Computed values

compound, symmetry, system, theory, remark, result
"indium zinc oxide (amorphous, 1 In per 3 Zn)", -, "O atom (bonded to 1 In and 3 Zn; 3.37 Å from the defect) at an O vacancy (charge +2; the missing O was bonded to 4 Zn; nearest metals Zn at 1.9 Å, Zn at 2.1 Å, Zn at 2.4 Å, Zn at 2.9 Å and Zn at 2.9 Å)", HSE06 on r2SCAN geometries, such values missed their lab check; a learned potential made the glass, nuclear quadrupole coupling constant C_Q of ¹⁷O -2.99 MHz
2H-AlN, -, "Al-site P (P_Al), μ_tot(q = -1) = 1 μB, μ_tot(q = -2) = 0 μB", DD-r2SCAN, one charge is never the lowest (negative U), "offset ΔQ of the potential energy curve minima for charge states -1 and -2 1.51 amu^½ Å; largest atom displacement on changing charge state, -1/-2 0.21 angstrom"
Ti5Si3, "P63/mcm, no. 193", "structure type Mn5Si3, shear plane (01-10), shear direction [2-1-10], other σij = 0", RPBE, -, τ_true(γ = 21%) 16.7 GPa; τ_true(γ = 24.5%) 18.6 GPa; τ_true(γ = 28%) 19.5 GPa; τ_true(γ = 29.8%) 19.4 GPa
"InGaZnO4 (amorphous, quench rate = 270 K/ps)", -, "O atom (bonded to 3 Ga; 3.56 Å from the defect) at an O vacancy with one H 2.7 Å away (charge -1; as H on metal; the missing O was bonded to 1 In, 1 Ga and 1 Zn; the metals nearest to the vacant site are In at 1.3 Å, Ga at 1.6 Å, Zn at 2.7 Å, In at 3.1 Å and Ga at 3.4 Å)", r2SCAN meta-GGA, "such values missed their lab check; a learned potential made the glass; metals trap two of the electrons, and in HSE06 such forms are almost never as stable as charge +1", nuclear quadrupole coupling constant C_Q of ¹⁷O 6.21 MHz; asymmetry ηQ of the quadrupole coupling tensor 0.43
clean Si(111)-(2×2) with adatoms, -, "reaction GaCH3(g) → GaCH3* (adsorption of a growth species), A = 1.54 nm² per surface cell", rev-vdW-DF2//r2SCAN+rVV10, not checked against measurements; includes a rearrangement of the surface, reaction energy for adsorption (negative if exothermic) -1.99 eV
amorphous In-Ga-Zn oxide (In:Ga:Zn = 1:4:1), -, "O atom (bonded to 1 In, 2 Ga and 1 Zn; to 2 Ga and 1 Zn without the defect; 3.52 Å from the defect) at an O vacancy holding two H (charge +2; as one H on metal and a hydroxyl; the missing O was bonded to 2 Ga and 1 Zn; nearest metals Ga at 1.8 Å, Ga at 1.9 Å, Zn at 2.6 Å, Ga at 2.9 Å and Ga at 3.7 Å)", r2SCAN meta-GGA, "not checked against measurements; a learned potential made the glass; without the cell's charged background, about 0.2 eV higher per unit of positive charge; with the core hole its sign may differ", initial-state ΔBE(O 1s) vs. the O mean in the defect-free film 0.49 eV; initial-state O 1s core-level binding energy shift relative to the same atom in the defect-free structure 0.07 eV
diffusion of Mn along the Σ11 (113)[1-10] symmetric tilt GB in fcc Ir, -, -, r2SCAN meta-GGA, this method missed its lab check, segregation energy relative to the most stable site in bulk Ir (negative = favourable) -0.11 eV
"indium zinc oxide (amorphous, 2 In per 1 Zn)", -, "O atom (bonded to 4 In; 3.76 Å from the defect) at an O vacancy (charge +2; the missing O was bonded to 3 In and 1 Zn; nearest metals In at 2.0 Å, Zn at 2.4 Å, In at 2.5 Å, In at 2.6 Å and Zn at 3.2 Å)", r2SCAN meta-GGA, such values missed their lab check; a learned potential made the glass, nuclear quadrupole coupling constant C_Q of ¹⁷O 2.41 MHz; asymmetry ηQ of the quadrupole coupling tensor 0.00
cyclo[CCHCHCHCH]* to CHCHCHCHC* over Si-terminated Mo5Si3(110), -, -, RPBE//rev-vdW-DF2, -, "ETS − EIS, with the adsorbed reactant as initial state 1.17 eV"
"diamond(111), with one H on each top C atom", -, "ordered monolayer of the alkyne C6H10 (C-H* + R-C≡CH → C-CH=CHR*, R = butyl)", BEEF-vdW on rev-vdW-DF2 geometries, this kind of calculation missed its lab check, "most stable coverage by energy per molecule (among 3.65, 4.56 and 5.21) 4.56 molecules/nm²"
MgO, "Fm-3m, no. 225", "Mg-site Sc adjacent to Mg-site Sc (Sc_Mg–Sc_Mg), charge +1, spin 1/2, about D2h symmetry, nucleus: O with 6 Mg at 2.06 to 2.11 Å, 4.73 Å from the atom with the most spin, mean of 4 alike", r2SCAN on HSE06 geometries, -, eQV_zz/h at the ¹⁷O nucleus 0.09 MHz; Voronoi spin population of the atom 0.000 electrons
vacuum-separated ZrO2 (100) slab containing 6 cation planes and constructed from the non-centrosymmetric orthorhombic structure (space group Pca2_1), -, "c-polar, 1×2 surface cell (51 Å²), clean faces, 2 Sm_Zr + 1 V_O, in the middle of the film", r2SCAN+rVV10, not checked against measurements; the doped film is only metastable, "average change in bond vectors upon doping, cation layer 1 counted inward from the surface, mean over both sides 0.18 angstrom; average change in bond vectors upon doping, cation layer 2 counted inward from the surface, mean over both sides 0.23 angstrom; average change in bond vectors upon doping, cation layer 3 counted inward from the surface, mean over both sides 0.27 angstrom"
tetragonal SrTiO3, I4/mcm, "Cd on Ti's site, net spin 1 μB at charge -1 and 0 μB at charge -2", r2SCAN meta-GGA, one charge is never the lowest (negative U); one charge would lose its carrier to a band; depends on the cell's size; may include a distortion of the host itself; such energies were too low in their lab check, "photon energy of vertical emission on electron capture at charge -1, if radiative 1.69 eV; optical ionization energy (vertical) for hole detrapping from charge -1 0.61 eV"
La2Si2O7 with an amorphous structure, -, "reaction Si-O + HF → Si-F + H-O of one molecule with one Si-O bond, for one 1.61 Å Si–O bond chosen for a low-energy transition state, attacked Si bonded to 4 O, leaving O bonded to 1 Si and 2 La at 121° and 125° to that bond", r2SCAN+rVV10, "barely checked against measurements; a learned potential made the glass; other bonds change too; probably about 0.2 eV too low, to judge by coupled cluster on molecules; the search is unsure in glasses with a metal; the attacked bond doesn't fully break", transition state energy ETS (referenced to the free gas and pristine glass) -0.63 eV
gas-phase dissociative electron attachment e⁻ + Cu(nacnac)(SMe2) → Cu(SMe2)⁻ (as loosely held pieces) + nacnac, -, "nacnac: N,N'-dimethyl-2,4-pentanediiminato", B2GP-PLYP-D3(BJ)//ωB97X-D3(BJ), not checked against measurements; a ground state's spin is unsure; spin-contaminated, 0 K thermochemical threshold energy 3.56 eV
clean Ta(110), -, "ordered monolayer of the carboxylic acid C12H25NO2 (R-COOH → RCOO* + ½ H2, R = 11-aminoundecyl), surface density 4.35 molecules per nm², 1 in each cell", rev-vdW-DF2, "not checked against measurements; a carboxylate has bent over, and binds through its carbon too", reaction energy per molecule relative to the uncoated surface and gas-phase molecules (negative = favorable) -4.25 eV; area-normalized reaction energy with respect to the uncoated substrate and the vapor (negative values favorable) -18.5 eV/nm²
the reaction SiH3Cl* → SiH2Cl* + H* on Ru/Si-terminated CsCl-type RuSi(110) precovered with 6.2 CO per nm², -, 0.97 nm² cell, harmonic transition-state theory on RPBE//rev-vdW-DF2, -, "log10 of the reverse rate coefficient in s⁻¹ per surface site at 300 °C, for unit coverages of the reacting species 4.7; common logarithm of the reaction probability per surface collision from the gas phase at 300 °C, layer blocking not included -10.6"
polar orthorhombic HfO2, "Pca21, no. 29", "O-site vacancy adjacent to Hf-site Al (V_O–Al_Hf), charge 0, spin 1/2, on the O site with 4 Hf at a mean 2.18 Å, about C1 symmetry, nucleus: Hf with 7 O at 2.06 to 2.25 Å, 3.75 Å from the atom with the most spin", PBEsol on HSE06 geometries, "hardly checked against measurements for such a metal; the electron may be partly the host's own; the orbital term is left out, and may be large; the isotropic part lacks core polarization", Hf-177 isotropic HFCC 16.0 MHz; ¹⁷⁷Hf dipolar HFC A_dip (A∥ = A_iso + 2A_dip) 0.61 MHz
"Si dangling bond backed by two Si and one Ge near the SiO2/Si0.5Ge0.5(001) interface, with the Si0.5Ge0.5 strained to Si", -, "0.8 Å into the Si0.5Ge0.5 from interface 2, total charge +1, reaction: Si-H + H on an anion → bare Si + H2", HISS, one path at one site in one model; the H2 is bound to the site; the same calculation in HSE06 missed its lab check, "ETS relative to isolated DB⁰ + H2(g) + h⁺ at the Si0.5Ge0.5 VBM 0.76 eV; ΔE of the final state (reference: dangling bond alone at q = 0, free H2, one hole at the Si0.5Ge0.5 VBM) 0.43 eV"
monoclinic ZrO2, P21/c, "Cl on O's site next to Sc on Zr's site, charge +2, at a 3-fold site of O, C1 symmetry, atom: the defect's Cl, with 1 O, 1 Sc and 2 Zr as neighbours", HSE06 at r2SCAN's lattice, -, Einstein wavenumber ν̃_E in the stiffest direction with the remaining atoms held fixed 416 cm⁻¹
α-quartz SiO2(0001) with a surface F density of 9.7 nm⁻², -, "etch step (*O)SiF3 + ClF3(g) → *OClF2 + SiF4(g) (ClF3 breaking the last Si-O back bond; once the site has reacted with 1 HF), simulation cell of 1.44 nm²", RPBE//r2SCAN+rVV10, r2SCAN+rVV10 missed its lab check on barriers; a higher saddle may lie on the way; a lower path may exist; the saddle covers only a later part of the step; the saddle covers only part of the step, "Ea,rev (from adsorbed products) 2.37 eV"
otherwise clean InAs(110), -, "reaction PH3(g) + Cl* → PH2* + HCl(g) (exchange with a surface group; the molecule's H atom bonds to the surface group's Cl atom, and the rest of the molecule stays on the surface) at a surface In atom, a neighbouring As bears H, 1.57 nm² cell", rev-vdW-DF2//r2SCAN+rVV10, not checked against measurements, "adsorption energy before reaction, E(adsorbed) − E(separated) -0.75 eV; E_rxn (separated products vs. separated reactants) 0.93 eV"
Al2Pt, "Fm-3m, no. 225", F trapped at a vacancy of Pt, PBEsol on rescaled r2SCAN geometries, "not checked against measurements; the lowest interstitial has a host atom off its site, which may take a high barrier to reach; in the undisturbed crystal it would dissolve less, bind to vacancies more strongly and perhaps move faster", log10 of the vacancy concentration per host atom required to trap 50% of the F at 100 °C -21.5; log10 of the vacancy concentration per host atom required to trap 50% of the F at 400 °C -12.0; log10 of the vacancy concentration per host atom required to trap 50% of the F at 800 °C -7.6
glassy Ga2O3, -, "O atom (neighbours Ga at 1.85 Å (which has 4 O), Ga at 1.85 Å (4 O), Ga at 1.94 Å (4 O); 2.19 Å from the defect) at an O vacancy holding one H (charge +1; as H on metal; the missing O was bonded to 3 Ga; nearest metals Ga at 1.8 Å, Ga at 2.2 Å, Ga at 2.3 Å, Ga at 3.1 Å and Ga at 3.6 Å)", r2SCAN ΔSCF, "not checked against measurements; a learned potential made the glass; without the cell's charged background, about 0.2 eV higher per unit of positive charge", ΔEB(O 1s) with respect to the pristine-film O average 0.78 eV